| crystal | theory | remark | diffusion barrier for hopping along the lower step edge [eV] |
|---|---|---|---|
| single Mo adatom at a close-packed step on vicinal V(110) | r2SCAN+rVV10 | this method missed its lab check on barriers; the adatom is metastable, as it's lower once it enters or rearranges the surface; the program warned about an electronic state | 0.247 |